First-principles data

Within PBE+D3(BJ), trigonal selenium in P3₂21, No. 154 (-1% biaxial strain in the (11-20) plane) is found to have an energy difference ΔE with respect to the unstrained lattice of 1.238 meV atom⁻¹ and an average of the two in-plane principal stresses (tension taken as positive) of -0.781 GPa.